Calculated properties

Within r2SCAN meta-GGA, Ba3Cd2Zn4O9 [C2/m] is found to have a computed band-gap energy of 1.55 eV. Within r2SCAN+rVV10, cubic Zr2ReRh [Fm-3m] is found to have a computed band-gap energy of 0.00 eV. tetragonal MgIn2Se4 [I-4] was studied in DD-RSH-CAM with spin-orbit coupling, where its computed band-gap energy equals 2.66 eV. Within r2SCAN meta-GGA, hexagonal Nd3CuAl5 [P-62m] (spin-restricted) (remark: 4f levels left out) is found to have a computed band-gap energy of 0.00 eV. Within r2SCAN+rVV10, tetragonal CdThV2O8 [I-4m2] is found to have a computed band-gap energy of 3.48 eV. hexagonal Ir6Sn5B2 [P-62m] was studied in r2SCAN meta-GGA, where its computed band-gap energy equals 0.00 eV. tetragonal Ca2MnCoSi2 [P-4m2] was studied in r2SCAN meta-GGA, where its computed band-gap energy equals 0.00 eV. Within HSE06 hybrid DFT, tetragonal CaPdF4 [I4/mcm] is found to have a computed band-gap energy of 3.43 eV. BaCu2SnSe4 [Ama2] was studied in HSE06 hybrid DFT, where its computed band-gap energy equals 1.53 eV. When it is measured, the band gap is 1.72 eV (orthorhombic). Within r2SCAN meta-GGA, monoclinic VNi5 [C2/m] is found to have a computed band-gap energy of 0.00 eV. cubic CsPaO3 [Pm-3m] was studied in r2SCAN meta-GGA, where its computed band-gap energy equals 3.23 eV. Within HSE06 hybrid DFT, tetragonal Eu2PaO4Cl [P4/mmm] is found to have a computed band-gap energy of 1.45 eV.